* NbVW4 (space group P4/mmm): r2SCAN ε_1 at 633 nm -1.2, imaginary relative permittivity (2nk) at 633 nm 24
* Ag2CuIn (space group I-4m2, #119): r2SCAN ε_1 at 633 nm -12, imaginary relative permittivity (2nk) at 633 nm 8.6
* Zr3Ni2RhZn3 (space group P-62m, #189): r2SCAN ε_1 at 633 nm 12, imaginary relative permittivity (2nk) at 633 nm 20
* Hf4GeC3 (space group P6_3/mmc, #194): r2SCAN ε_1 at 633 nm 0.79, imaginary relative permittivity (2nk) at 633 nm 17